Simulation summary

bare W(110) versus amorphous Si3N4 with 4.3 NH2 and 4.3 NH per nm², initial uptake of Mo(CO)6 after the inhibitor butyltrihydroxysilane (100 Pa; a full layer wherever it stays), p_precursor = 10 Pa
functional: transition-state theory on rev-vdW-DF2//r²SCAN+rVV10 (no better than guessing on published processes)
remark: this method missed its lab check on sticking probabilities; first steps on ideal surfaces, not a film's selectivity; one patch of a glass that a learned potential made; the slab has a lower form; this approach missed its lab check on selectivity; uptake on Si3N4 is rough; uptake on W(110) may be too low
log10 of the uptake selectivity for W(110) over Si3N4 (ratio of rates) at 150 °C: -34.9
log10 of the uptake selectivity for W(110) over Si3N4 (ratio of rates) at 250 °C: -28.7
log10 of the uptake selectivity for W(110) over Si3N4 (ratio of rates) at 350 °C: -24.4